First-principles data

* BiNbAg<sub>4</sub>Na<sub>2</sub>Te<sub>8</sub> (Amm2): optB86b-vdW (remark: doubtful: it includes the strain energy of another functional's geometry) mixing energy relative to NaAg<sub>2</sub>NbTe<sub>4</sub> and NaAg<sub>2</sub>BiTe<sub>4</sub> in the I-42m structure 4.110 meV per atom